crystal	space group	theory	E<sub>form</sub> [eV per atom]
NiSrGe<sub>2</sub>	Cmcm, #63	r²SCAN	-0.55